DFT results

bare, unpassivated (001) surface of the monoclinic polymorph of HfO2, Cl atom (in Cl3Ti; bonded to Ti) of reacted TiCl4 (split into Cl3Ti (on Hf and O) and Cl (on Hf)), areal coverage of 0.95 per square nanometer by r2SCAN ΔSCF on r2SCAN+rVV10 geometries (remark: not checked against measurements; the surface is metastable, as it has a lower form; other products may be lower) => ΔEB(Cl 2p3/2) relative to Ti-bonded Cl in TiCl4 gas -1.63 eV, initial-state term of ΔEB(Cl 2p3/2) relative to Cl attached to Ti in TiCl4 gas -0.54 eV, screening term in ΔEB(Cl 2p3/2) relative to Ti-bound Cl in TiCl4(g) -1.09 eV
amorphous Al2O3 with 7.2 OH/nm², reaction WF6 → WF5* + F* at a full inhibitor layer of acetic acid (bound by AcOH + OH* → C2H3O2* + H2O; 5.4 per nm²), in-plane cell area 1.11 nm² by optB88-vdW//r2SCAN+rVV10 (remark: not checked against measurements; from a constrained structure, not a true saddle; one patch of a glass that a learned potential made; the reference layer relaxed to a lower form; the slab has a lower form) => transition-state energy relative to the separated reactants 1.25 eV, activation barrier from the adsorbed state 1.70 eV, ETS(inhibited) − ETS(uninhibited), each at its best site 2.54 eV
surface step CHC* + O* → C2* + OH* on the (211) face of iridium by r2SCAN+rVV10//rev-vdW-DF2 (remark: the same calculation in rev-vdW-DF2 missed its lab check) => activation barrier with respect to the separately adsorbed reactants 2.34 eV
clean TiN(100) vs. amorphous Si3N4 (4.3 NH2/nm², 4.3 NH/nm²), initial uptake of RuO4 after the inhibitor isopropanol (100 Pa; a full layer wherever it stays), precursor partial pressure 10 Pa by transition-state theory on optB88-vdW//r2SCAN+rVV10 (no better than guessing on published processes) (remark: r2SCAN+rVV10 missed its lab check on sticking probabilities; first steps on ideal surfaces, not a film's selectivity; one patch of a glass that a learned potential made; the slab has a lower form; this approach missed its lab check on selectivity; uptake on Si3N4 is rough; uptake on TiN(100) is rough) => log10 of the uptake rate on TiN(100) over that on Si3N4 at 150 °C 7.9, log10 of the uptake rate on TiN(100) over that on Si3N4 at 250 °C 7.3
adsorbate reaction NH* + O* ⟶ OH* + N* on the (111) surface of nickel by rev-vdW-DF2 (remark: this method missed its lab check) => activation barrier with respect to the separately adsorbed reactants 1.57 eV
gas-phase dissociation NiCp2⁻ (rearranged) → NiCp + Cp⁻ by ωB97M-V//ωB97X-D3(BJ) (remark: not checked against measurements) => D(0 K) 2.23 eV
Al3Hf4 in P6/mmm, after r2SCAN structural relaxation by PBEsol + Boltzmann transport with a constant mean free path (remark: not checked against measurements) => relative resistivity change in a transverse magnetic field (orbital effect, averaged over three axes, B times mean free path of 100 T nm) 2.2 %, relative resistivity change in a transverse magnetic field (orbital effect, averaged over three axes, B times mean free path of 1000 T nm) 59 %, orbital Δρ/ρ (B ∥ I, three-axis average, Bℓ = 100 T nm) 0.64 %, orbital Δρ/ρ (B ∥ I, three-axis average, Bℓ = 1000 T nm) 17 %
gas-phase reaction WH6 + NH3 → WH5(NH2) + H2 by ωB97M-V//PBE0-D3(BJ) (remark: not checked against measurements) => ΔrH(298 K) -107.9 kJ/mol, reaction free energy at 298 K and 1 bar -102 kJ/mol, reaction free energy at 500 K and 1 bar -99 kJ/mol, reaction free energy at 700 K and 1 bar -97 kJ/mol
Ti_Mo in free-standing monolayer 2H-MoS2 by HSE06 (remark: such sites, shapes and spins missed their lab check) => nearest-neighbour Ti–S distance in charge state +1 2.41 Å, Bader (QTAIM) charge of the Ti atom, q = +1 1.74 e, nearest-neighbour Ti–S distance in charge state 0 2.40 Å, Bader (QTAIM) charge of the Ti atom, q = 0 1.73 e, N_↑ − N_↓ (q = -1) 1 Bohr magnetons, nearest-neighbour Ti–S distance in charge state -1 2.37 Å
Zn and Ti co-doped wurtzite AlN (4.17% and 4.17% of cation sites, respectively), zero external stress, single Al44Zn2Ti2N48 SQS cell, lowest-lying free (unconstrained) switching path found, 48-f.u. cell by r2SCAN+rVV10 (remark: not checked against measurements) => ferroelectric switching barrier 87.7 meV per formula unit
elementary step Mo(PF2)(PF3)3* + * → Mo(PF3)3* + PF2* on Mo(110) by harmonic transition-state theory on optB88-vdW//rev-vdW-DF2 (remark: the same calculation in rev-vdW-DF2 missed its lab check on barriers) => log10 of the forward rate constant in s⁻¹ at 200 °C 6.1, log10 of the forward rate constant in s⁻¹ at 300 °C 7.3, log10 of the forward rate constant in s⁻¹ at 400 °C 8.1, log₁₀(k_−1/s⁻¹), reverse step, per site with θ = 1 for each reacting adsorbate, T = 300 °C 3.5
hexagonal BN, H_{i}, at the measured lattice, charge 0, spin 1/2, about C3v symmetry, nucleus: N with 3 B at 1.44 to 1.48 Å, 2.13 Å from the atom with the most spin, mean of 3 alike by r2SCAN on HSE06 geometries (remark: this charge is never the stable one) => ¹⁴N quadrupole coupling constant e²qQ/h 0.60 MHz, Voronoi spin population of the atom 0.115 electrons
baddeleyite (ZrO2), Ru_{Zr}, defect charge of -2 by r2SCAN (remark: such values missed their lab check) => initial-state O 1s BE shift vs. pristine bulk (one atom, 2.9 Å from defect center) -0.94 eV, initial-state O 1s BE shift vs. pristine bulk (one atom, 3.4 Å from defect center) -0.29 eV, initial-state O 1s BE shift vs. pristine bulk (one atom, 3.7 Å from defect center) -0.31 eV
the aqueous cleavage of the Si-N bond of Si(CH3)2(NH2)-NHSiH3 (a cluster model of SiCN) by water (helped by H3PO4), 3 further explicit waters, etchant at 1 mol/L, associative path by LC-ωPBE-D3(BJ)/SMD//B3LYP-D4 (remark: this method missed its lab check) => relative Gibbs energy of the pre-reactive complex (25 °C, separated reactants as zero) -25.2 kJ/mol, first transition-state free energy referenced to the reactants at infinite separation (silicon–oxygen bond formation, 25 °C) 15.2 kJ/mol, Gibbs free energy at 25 °C of adduct intermediate Int1 referenced to the infinitely separated reactants -0.1 kJ/mol, Gibbs free energy of TS2 (2 H transfers) relative to the separated reactants at 25 °C 14.0 kJ/mol, G_rel of intermediate 2 (adduct, 25 °C, reference: reactants at infinite separation) -35.7 kJ/mol, ΔG‡ for Si-N bond cleavage via TS3 measured from the separated reactants at 25 °C -20.8 kJ/mol
an isolated pair of neutral Be and Pt atoms, lowest electronic state found, relative to the separate atoms by scalar-relativistic ωB97M-V (remark: not checked against measurements; lacks spin-orbit coupling, which matters here) => V(r = 0.7 Å) 165.7 eV, V(r = 0.8 Å) 99.62 eV, V(r = 0.9 Å) 60.42 eV, V(r = 1 Å) 35.92 eV, V(r = 1.1 Å) 20.75 eV, V(r = 1.2 Å) 11.33 eV
the reaction SiBr* → Br* + Si* on Si-terminated C54-TiSi2(111) by optB88-vdW//rev-vdW-DF2 (remark: the same calculation in rev-vdW-DF2 missed its lab check) => reaction barrier measured from the adsorbed reactant 0.22 eV
amorphous indium gallium zinc oxide with an atomic ratio of In:Ga:Zn = 2:1:1, O atom (bonded to 4 In at 2.15 to 2.27 Å), pristine structure from quench run 3 by LAK on r2SCAN geometries (remark: such values missed their lab check; a learned potential made the glass; the sign means little, as η is near 1) => ¹⁷O quadrupolar coupling constant C_Q -1.70 MHz
reaction RuO(tmm)* → RuO* + tmm* on Ru(10-11), tmm: trimethylenemethane by optB88-vdW//rev-vdW-DF2 (remark: the same calculation in rev-vdW-DF2 missed its lab check; DFT didn't follow the whole path) => reaction barrier measured from the adsorbed reactant 0.63 eV
an intermediate of the gas-phase reaction WCl5 + Si(OCH3)(OSiH3)3 → W(OSi(OSiH3)3)Cl4 + CH3Cl, doublet, whose only reacting bonds are the old W-Cl and the new W-O; second reactant: a molecular model of a methoxy group; surface modeled: silica by PW6B95-D3(BJ)//ωB97X-D3(BJ) (remark: not checked against measurements; strong spin-orbit coupling is left out) => enthalpy relative to the separated reactants at 298 K 38.8 kJ/mol
gas-phase reaction Ni(acac)2 + HF → NiF(acac) + Hacac, acac: acetylacetonato by ωB97M-V//PBE0-D3(BJ) (remark: not checked against measurements; the saddle lies below the separated products; unsure, as CCSD(T) disagrees; spin-contaminated; a ground state's spin is unsure; the products need a change of spin; the barrier from the reactants' complex may be much higher) => one-step activation enthalpy at 298 K relative to the separated reactants 32.4 kJ/mol, Gibbs free energy of activation at 298 K and 1 bar (one step, relative to separated reactants) 70 kJ/mol, Gibbs free energy of activation at 500 K and 1 bar (one step, relative to separated reactants) 97 kJ/mol, Gibbs free energy of activation at 700 K and 1 bar (one step, relative to separated reactants) 124 kJ/mol
reaction PtCl2(CO)2* → PtCl2(CO)* + CO* on Si-terminated PtSi(011) (axes b < a < c) by harmonic transition-state theory on rev-vdW-DF2 (remark: this method missed its lab check on barriers; a pose with a barely broken bond is lower; it probably has a faster way to split; only an estimate, as no saddle converged) => log10 of the forward rate constant in s⁻¹ at 200 °C 11.3, log10 of the forward rate constant in s⁻¹ at 300 °C 11.6, log10 of the forward rate constant in s⁻¹ at 400 °C 11.8
gas-phase abstraction Ru(C6H6)(chd) + OH → Ru(cyclo[CH2CHCHCHCHCH])(C6H6) + H2O, chd: 1,3-cyclohexadiene by ωB97X-D3(BJ) => doublet TS entropy relative to isolated reactants (T = 298 K, p = 1 bar) -155.8 J/(mol K), zero-point energy of the doublet transition state relative to the separated reactants -2.9 kJ/mol
SiN on the mixed aluminum/nickel-terminated NiAl (110) surface by rev-vdW-DF2 => net Bader charge of the adsorbate -1.28 e, ΔΦ upon adsorption (1 adsorbate per 0.94 nm²) -0.05 eV, highest harmonic vibrational frequency of the adsorbate 746 1/cm
quartz (SiO2) in P3221, Os_{Si}, M_tot = 2 μ_B at q = 0, M_tot = 3 μ_B at q = -1, metastable state at q = 0 by DD-r2SCAN => acceptor ionization energy (0/−1) 5.99 eV, (0/−1) CTL below the CBM 4.59 eV